{"compound": "4H-silicon carbide", "system": "calcium dopant on a silicon site, 1×10²⁰ cm⁻³ defects of charge -2 on quasi-cubic Si sites of the 4H lattice, ignoring scattering by free carriers", "method": "HSE06 (partly with r2SCAN force constants) + T-matrix and Boltzmann transport", "remark": "the same calculation in r2SCAN missed its lab check on dopants that give free carriers; the defect's scattering is probably a little low; from a small supercell, whose images affect the defect strongly", "mean defect scattering rate of 2 THz phonons [ns⁻¹]": 0.60, "mean defect scattering rate of 3 THz phonons [ns⁻¹]": 4.7, "mean defect scattering rate of 4 THz phonons [ns⁻¹]": 52, "mean defect scattering rate of 6 THz phonons [ns⁻¹]": 160, "mean defect scattering rate of 8 THz phonons [ns⁻¹]": 110, "mean defect scattering rate of 12 THz phonons [ns⁻¹]": 85}
{"compound": "diamond cubic Si", "space_group": "Fd-3m", "system": "Ru on Si's site, neutral, 1e20 defects/cm³", "method": "r2SCAN + T-matrix and Boltzmann transport", "remark": "this method missed its lab check", "mean defect scattering rate of 1 THz phonons [ns⁻¹]": 0.23, "mean defect scattering rate of 1.5 THz phonons [ns⁻¹]": 1.6, "mean defect scattering rate of 2 THz phonons [ns⁻¹]": 9.2, "mean defect scattering rate of 3 THz phonons [ns⁻¹]": 300, "mean defect scattering rate of 4 THz phonons [ns⁻¹]": 94, "mean defect scattering rate of 6 THz phonons [ns⁻¹]": 84}
{"compound": "diamond-cubic Ge", "space_group": "Fd-3m", "system": "O on Ge's site, charge -1, 1 unpaired electron, O relaxed off the site, like an interstitial beside a vacancy, no free-carrier scattering, 1e20 defects/cm³", "method": "r2SCAN + T-matrix and Boltzmann transport", "remark": "this method missed its lab check on dopants that give free carriers; leaves out scattering by the defect's spin or reorientation; rough, as an atom is too loosely held to be harmonic", "mean defect scattering rate of 0.5 THz phonons [ns⁻¹]": 0.37, "mean defect scattering rate of 1 THz phonons [ns⁻¹]": 95, "mean defect scattering rate of 1.5 THz phonons [ns⁻¹]": 70, "mean defect scattering rate of 2 THz phonons [ns⁻¹]": 100, "mean defect scattering rate of 3 THz phonons [ns⁻¹]": 100, "mean defect scattering rate of 4 THz phonons [ns⁻¹]": 42}
{"compound": "cubic boron nitride", "system": "interstitial fluorine atom, 1×10²⁰ cm⁻³ of defects in the -1 charge state, neglecting phonon-carrier scattering", "method": "r2SCAN + T-matrix and Boltzmann transport", "remark": "this method missed its lab check on dopants that give free carriers; the defect's scattering is probably a little low", "mean defect scattering rate of 3 THz phonons [ns⁻¹]": 0.61, "mean defect scattering rate of 4 THz phonons [ns⁻¹]": 2.0, "mean defect scattering rate of 6 THz phonons [ns⁻¹]": 14, "mean defect scattering rate of 8 THz phonons [ns⁻¹]": 370, "mean defect scattering rate of 12 THz phonons [ns⁻¹]": 140, "mean defect scattering rate of 16 THz phonons [ns⁻¹]": 180}
{"compound": "diamond (carbon)", "system": "calcium at a substitutional site, q = -1, S = 1/2, n_def = 1 × 10²⁰ cm⁻³, no scattering by free electrons or holes", "method": "HSE06 (partly with r2SCAN force constants) + T-matrix and Boltzmann transport", "remark": "the same calculation in r2SCAN missed its lab check on dopants that give free carriers; leaves out scattering by the defect's spin or reorientation; from a small supercell, whose images affect the defect strongly", "mean defect scattering rate of 4 THz phonons [ns⁻¹]": 330, "mean defect scattering rate of 6 THz phonons [ns⁻¹]": 110, "mean defect scattering rate of 8 THz phonons [ns⁻¹]": 290, "mean defect scattering rate of 12 THz phonons [ns⁻¹]": 72, "mean defect scattering rate of 16 THz phonons [ns⁻¹]": 150, "mean defect scattering rate of 24 THz phonons [ns⁻¹]": 130}
{"compound": "indium gallium zinc oxide", "space_group": "R3m", "system": "sodium dopant on an indium site, ordered approximant, net defect charge -2 e, 1×10²⁶ defects/m³, e-ph scattering omitted", "method": "PBEsol (partly with r2SCAN force constants) + T-matrix and Boltzmann transport", "remark": "the same calculation in r2SCAN missed its lab check on dopants that give free carriers; the defect's scattering is probably a little low; the change in the bonds probably reaches beyond the atoms calculated; the real, disordered material conducts heat much less well", "mean defect scattering rate of 0.5 THz phonons [ns⁻¹]": 0.048, "mean defect scattering rate of 1 THz phonons [ns⁻¹]": 0.65, "mean defect scattering rate of 1.5 THz phonons [ns⁻¹]": 2.7, "mean defect scattering rate of 2 THz phonons [ns⁻¹]": 6.0, "mean defect scattering rate of 3 THz phonons [ns⁻¹]": 45, "mean defect scattering rate of 4 THz phonons [ns⁻¹]": 55}
{"compound": "zincblende GeSi", "space_group": "F-43m", "system": "interstitial nitrogen atom, ordered approximant, net defect charge -1 e, 1×10²⁶ defects/m³, e-ph scattering omitted", "method": "r2SCAN + T-matrix and Boltzmann transport", "remark": "this method missed its lab check on dopants that give free carriers; the real, disordered material conducts heat much less well", "mean defect scattering rate of 0.5 THz phonons [ns⁻¹]": 0.019, "mean defect scattering rate of 1 THz phonons [ns⁻¹]": 0.36, "mean defect scattering rate of 1.5 THz phonons [ns⁻¹]": 2.7, "mean defect scattering rate of 2 THz phonons [ns⁻¹]": 23, "mean defect scattering rate of 3 THz phonons [ns⁻¹]": 74, "mean defect scattering rate of 4 THz phonons [ns⁻¹]": 55}
{"compound": "magnesium oxide", "system": "iron dopant on a magnesium site, charge state +1, 5 unpaired electrons, free-carrier scattering neglected, defect concentration 1 × 10²⁰ cm⁻³", "method": "PBEsol (partly with r2SCAN force constants) + T-matrix and Boltzmann transport", "remark": "the same calculation in r2SCAN missed its lab check on dopants that give free carriers; the defect's scattering is probably a little low; leaves out scattering by the defect's spin or reorientation", "mean defect scattering rate of 2 THz phonons [ns⁻¹]": 0.20, "mean defect scattering rate of 3 THz phonons [ns⁻¹]": 1.3, "mean defect scattering rate of 4 THz phonons [ns⁻¹]": 8.2, "mean defect scattering rate of 6 THz phonons [ns⁻¹]": 160, "mean defect scattering rate of 8 THz phonons [ns⁻¹]": 43, "mean defect scattering rate of 12 THz phonons [ns⁻¹]": 84}
{"compound": "c-indium oxide", "system": "magnesium dopant on an indium site, In site with C2 symmetry, charge state -1, free-carrier scattering neglected, defect concentration 1 × 10²⁰ cm⁻³", "method": "r2SCAN + T-matrix and Boltzmann transport", "remark": "this method missed its lab check on dopants that give free carriers; the defect's scattering is probably a little low", "mean defect scattering rate of 0.5 THz phonons [ns⁻¹]": 0.013, "mean defect scattering rate of 1 THz phonons [ns⁻¹]": 0.19, "mean defect scattering rate of 1.5 THz phonons [ns⁻¹]": 0.87, "mean defect scattering rate of 2 THz phonons [ns⁻¹]": 2.7, "mean defect scattering rate of 3 THz phonons [ns⁻¹]": 14, "mean defect scattering rate of 4 THz phonons [ns⁻¹]": 44}
{"compound": "indium phosphide", "system": "antimony dopant on a phosphorus site, neutral charge state, defect density 1×10²⁰ cm⁻³", "method": "HSE06 (partly with r2SCAN force constants) + T-matrix and Boltzmann transport", "remark": "the same calculation in r2SCAN missed its lab check", "mean defect scattering rate of 0.5 THz phonons [ns⁻¹]": 0.036, "mean defect scattering rate of 1 THz phonons [ns⁻¹]": 1.1, "mean defect scattering rate of 1.5 THz phonons [ns⁻¹]": 39, "mean defect scattering rate of 2 THz phonons [ns⁻¹]": 43, "mean defect scattering rate of 3 THz phonons [ns⁻¹]": 26}
{"compound": "β-Ga2O3", "space_group": "C2/m", "system": "B on Ga's site, tetrahedral Ga site, neutral, B relaxed off the site, 1e20 defects/cm³", "method": "PBEsol (partly with r2SCAN force constants) + T-matrix and Boltzmann transport", "remark": "the same calculation in r2SCAN missed its lab check; the longest shear waves are probably too slow", "mean defect scattering rate of 1 THz phonons [ns⁻¹]": 0.44}
{"compound": "β-silicon nitride", "system": "vacant Si lattice site, 1×10²⁰ cm⁻³ of defects in the -4 charge state, neglecting phonon-carrier scattering", "method": "HSE06 (partly with r2SCAN force constants) + T-matrix and Boltzmann transport", "remark": "the same calculation in r2SCAN missed its lab check on dopants that give free carriers; the defect's scattering is probably a little low; this method makes the pure crystal's conductivity far too high; a lower structure may have been missed; this charge state may not be the stable one", "mean defect scattering rate of 2 THz phonons [ns⁻¹]": 1.3, "mean defect scattering rate of 3 THz phonons [ns⁻¹]": 17, "mean defect scattering rate of 4 THz phonons [ns⁻¹]": 25, "mean defect scattering rate of 6 THz phonons [ns⁻¹]": 250, "mean defect scattering rate of 8 THz phonons [ns⁻¹]": 240, "mean defect scattering rate of 12 THz phonons [ns⁻¹]": 190}
{"compound": "gallium arsenide", "system": "bismuth dopant on a gallium site, neutral charge state, defect density 1×10²⁰ cm⁻³", "method": "r2SCAN + T-matrix and Boltzmann transport", "remark": "this method missed its lab check", "mean defect scattering rate of 0.5 THz phonons [ns⁻¹]": 0.28, "mean defect scattering rate of 1 THz phonons [ns⁻¹]": 18, "mean defect scattering rate of 1.5 THz phonons [ns⁻¹]": 81, "mean defect scattering rate of 2 THz phonons [ns⁻¹]": 90, "mean defect scattering rate of 3 THz phonons [ns⁻¹]": 53, "mean defect scattering rate of 4 THz phonons [ns⁻¹]": 13}
{"compound": "zincblende boron phosphide", "space_group": "F-43m", "system": "fluorine dopant on a phosphorus site, q = +1, S = 1/2, F relaxed off-site, no electron-phonon scattering, defect density 1e20 cm⁻³", "method": "PBEsol (partly with r2SCAN force constants) + T-matrix and Boltzmann transport", "remark": "the same calculation in r2SCAN missed its lab check on dopants that give free carriers; leaves out scattering by the defect's spin or reorientation; from a small supercell, whose images affect the defect strongly", "mean defect scattering rate of 1.5 THz phonons [ns⁻¹]": 0.41, "mean defect scattering rate of 2 THz phonons [ns⁻¹]": 1.4, "mean defect scattering rate of 3 THz phonons [ns⁻¹]": 11, "mean defect scattering rate of 4 THz phonons [ns⁻¹]": 210, "mean defect scattering rate of 6 THz phonons [ns⁻¹]": 130, "mean defect scattering rate of 8 THz phonons [ns⁻¹]": 150}
{"compound": "zinc-blende GaP", "space_group": "F-43m", "system": "As on P's site, neutral, 1e20 defects/cm³", "method": "r2SCAN + T-matrix and Boltzmann transport", "remark": "this method missed its lab check", "mean defect scattering rate of 0.5 THz phonons [ns⁻¹]": 0.0038, "mean defect scattering rate of 1 THz phonons [ns⁻¹]": 0.072, "mean defect scattering rate of 1.5 THz phonons [ns⁻¹]": 0.51, "mean defect scattering rate of 2 THz phonons [ns⁻¹]": 3.3, "mean defect scattering rate of 3 THz phonons [ns⁻¹]": 28}
{"compound": "indium arsenide", "system": "hafnium dopant on an indium site, 1×10²⁰ cm⁻³ of defects in the +1 charge state, neglecting phonon-carrier scattering", "method": "r2SCAN + T-matrix and Boltzmann transport", "remark": "this method missed its lab check on dopants that give free carriers; the defect's scattering is probably a little low; the host's gap nearly or wholly closes in this functional", "mean defect scattering rate of 0.5 THz phonons [ns⁻¹]": 0.11, "mean defect scattering rate of 1 THz phonons [ns⁻¹]": 3.8, "mean defect scattering rate of 1.5 THz phonons [ns⁻¹]": 25, "mean defect scattering rate of 2 THz phonons [ns⁻¹]": 22}
{"compound": "c-boron arsenide", "system": "aluminum dopant on a boron site, neutral charge state, defect density 1×10²⁰ cm⁻³", "method": "HSE06 (partly with r2SCAN force constants) + T-matrix and Boltzmann transport", "remark": "the same calculation in r2SCAN missed its lab check", "mean defect scattering rate of 1.5 THz phonons [ns⁻¹]": 0.17, "mean defect scattering rate of 2 THz phonons [ns⁻¹]": 0.58, "mean defect scattering rate of 3 THz phonons [ns⁻¹]": 5.0, "mean defect scattering rate of 4 THz phonons [ns⁻¹]": 90, "mean defect scattering rate of 6 THz phonons [ns⁻¹]": 64, "mean defect scattering rate of 8 THz phonons [ns⁻¹]": 29}
{"compound": "zinc oxide", "system": "hydrogen dopant on an oxygen site, 1×10²⁰ cm⁻³ of defects in the +1 charge state, neglecting phonon-carrier scattering", "method": "r2SCAN + T-matrix and Boltzmann transport", "remark": "this method missed its lab check on dopants that give free carriers; the defect's scattering is probably a little low; rough, as an atom is too loosely held to be harmonic", "mean defect scattering rate of 1.5 THz phonons [ns⁻¹]": 14, "mean defect scattering rate of 2 THz phonons [ns⁻¹]": 97, "mean defect scattering rate of 3 THz phonons [ns⁻¹]": 40, "mean defect scattering rate of 4 THz phonons [ns⁻¹]": 50}
{"compound": "rutile tin dioxide", "space_group": "P42/mnm", "system": "interstitial iron atom, charge state +3, 5 unpaired electrons, free-carrier scattering neglected, defect concentration 1 × 10²⁰ cm⁻³", "method": "r2SCAN + T-matrix and Boltzmann transport", "remark": "this method missed its lab check on dopants that give free carriers; the defect's scattering is probably a little low; leaves out scattering by the defect's spin or reorientation", "mean defect scattering rate of 1.5 THz phonons [ns⁻¹]": 6.1, "mean defect scattering rate of 2 THz phonons [ns⁻¹]": 28, "mean defect scattering rate of 3 THz phonons [ns⁻¹]": 120, "mean defect scattering rate of 4 THz phonons [ns⁻¹]": 130, "mean defect scattering rate of 6 THz phonons [ns⁻¹]": 160, "mean defect scattering rate of 8 THz phonons [ns⁻¹]": 160}
{"compound": "monoclinic hafnium oxide", "space_group": "P21/c", "system": "carbon dopant on an oxygen site, O_3c site, defect charge +4, C relaxed to an interstitial-like position next to the vacated site, n_def = 1×10²⁰ cm⁻³, without scattering by free carriers", "method": "HSE06 (partly with r2SCAN force constants) + T-matrix and Boltzmann transport", "remark": "the same calculation in r2SCAN missed its lab check on dopants that give free carriers; the defect's scattering is probably a little low; the host's anharmonic force constants fit less well than usual", "mean defect scattering rate of 1.5 THz phonons [ns⁻¹]": 17, "mean defect scattering rate of 2 THz phonons [ns⁻¹]": 60, "mean defect scattering rate of 3 THz phonons [ns⁻¹]": 120, "mean defect scattering rate of 4 THz phonons [ns⁻¹]": 130, "mean defect scattering rate of 6 THz phonons [ns⁻¹]": 160, "mean defect scattering rate of 8 THz phonons [ns⁻¹]": 170}
{"compound": "sapphire (alumina)", "system": "niobium dopant on an aluminum site, charge state -1, 3 unpaired electrons, free-carrier scattering neglected, defect concentration 1 × 10²⁰ cm⁻³", "method": "PBEsol (partly with r2SCAN force constants) + T-matrix and Boltzmann transport", "remark": "the same calculation in r2SCAN missed its lab check on dopants that give free carriers; the defect's scattering is probably a little low; leaves out scattering by the defect's spin or reorientation", "mean defect scattering rate of 2 THz phonons [ns⁻¹]": 1.8, "mean defect scattering rate of 3 THz phonons [ns⁻¹]": 14, "mean defect scattering rate of 4 THz phonons [ns⁻¹]": 110, "mean defect scattering rate of 6 THz phonons [ns⁻¹]": 200, "mean defect scattering rate of 8 THz phonons [ns⁻¹]": 140, "mean defect scattering rate of 12 THz phonons [ns⁻¹]": 150}
{"compound": "wurtzite AlN", "space_group": "P63mc", "system": "Cr on Al's site, charge +1, 2 unpaired electrons, no free-carrier scattering, 1e20 defects/cm³", "method": "HSE06 (partly with r2SCAN force constants) + T-matrix and Boltzmann transport", "remark": "the same calculation in r2SCAN missed its lab check on dopants that give free carriers; the defect's scattering is probably a little low; leaves out scattering by the defect's spin or reorientation", "mean defect scattering rate of 2 THz phonons [ns⁻¹]": 0.20, "mean defect scattering rate of 3 THz phonons [ns⁻¹]": 1.3, "mean defect scattering rate of 4 THz phonons [ns⁻¹]": 5.7, "mean defect scattering rate of 6 THz phonons [ns⁻¹]": 97, "mean defect scattering rate of 8 THz phonons [ns⁻¹]": 62, "mean defect scattering rate of 12 THz phonons [ns⁻¹]": 52}
{"compound": "aluminum antimonide", "system": "vacant Al lattice site, 1×10²⁰ cm⁻³ of defects in the -3 charge state, neglecting phonon-carrier scattering", "method": "r2SCAN + T-matrix and Boltzmann transport", "remark": "this method missed its lab check on dopants that give free carriers; the defect's scattering is probably a little low; the change in the bonds probably reaches beyond the atoms calculated; a lower structure may have been missed; this charge state may not be the stable one", "mean defect scattering rate of 0.5 THz phonons [ns⁻¹]": 0.21, "mean defect scattering rate of 1 THz phonons [ns⁻¹]": 4.5, "mean defect scattering rate of 1.5 THz phonons [ns⁻¹]": 45, "mean defect scattering rate of 2 THz phonons [ns⁻¹]": 83, "mean defect scattering rate of 3 THz phonons [ns⁻¹]": 73}
{"compound": "zincblende aluminum phosphide", "system": "antimony dopant on an aluminum site, neutral charge state, defect density 1×10²⁰ cm⁻³", "method": "HSE06 (partly with r2SCAN force constants) + T-matrix and Boltzmann transport", "remark": "the same calculation in r2SCAN missed its lab check; from a small supercell, whose images affect the defect strongly; rough, as an atom is too loosely held to be harmonic; the force constants are rough", "mean defect scattering rate of 1 THz phonons [ns⁻¹]": 26, "mean defect scattering rate of 1.5 THz phonons [ns⁻¹]": 610, "mean defect scattering rate of 2 THz phonons [ns⁻¹]": 77, "mean defect scattering rate of 3 THz phonons [ns⁻¹]": 160, "mean defect scattering rate of 4 THz phonons [ns⁻¹]": 130, "mean defect scattering rate of 6 THz phonons [ns⁻¹]": 90}